Simulation summary

- As4 Hg2 Pb1 Si1 (space group I-42m): WC (remark: doubtful: it includes the strain energy of another functional's geometry) formation energy from the elements 0.1 eV/atom
- C50H48N6S2 (space group P-1): rVV10 (remark: without LO-TO splitting) highest Γ-point phonon frequency 3176 cm⁻¹
- Bi2 Cl1 Gd1 O4 (space group P4/mmm), -1% biaxial strain in the (001) plane: MACE-MPA-0 (machine-learned potential) (remark: without LO-TO splitting) highest Γ-point phonon frequency 521 cm⁻¹
- Ag3 In2 (space group Fddd): DFT (PBEsol) average DOS within approximately ±0.2 eV of the Fermi level 0.313 states/eV per atom